First-principles data

- gas-phase addition Mo((CH3)3CN)2(N(CH3)2)2 + SiH4 → MoH(SiH3NC(CH3)3)((CH3)3CN)(N(CH3)2)2: ωB97X-D3(BJ) first reactant's Hirshfeld charge on molybdenum 0.76 e, r(Si-H) for the reacting bond of reactant 2 1.48 angstrom, Mayer bond order (MBO) of the reactive Si–H bond in the second reactant 0.96, Hirshfeld charge on Si in the second reactant 0.29 e
- gas-phase oxidative addition of HI to Mo(CH₂CHCHCH₂)₂ to form MoH(CH₂CHCHCH₂)₂I: ωB97X-D3(BJ) first reactant's Hirshfeld charge on molybdenum 0.45 e, r(I-H) for the reacting bond of reactant 2 1.61 angstrom, Mayer bond order (MBO) of the reactive I–H bond in the second reactant 0.99, Hirshfeld charge on I in the second reactant -0.06 e
- gas-phase oxidative addition MoHCp(CO)2 + HI → MoH2CpI(CO)2: ωB97X-D3(BJ) first reactant's Hirshfeld charge on molybdenum 0.36 e, r(I-H) for the reacting bond of reactant 2 1.61 angstrom, Mayer bond order (MBO) of the reactive I–H bond in the second reactant 0.99, Hirshfeld charge on I in the second reactant -0.06 e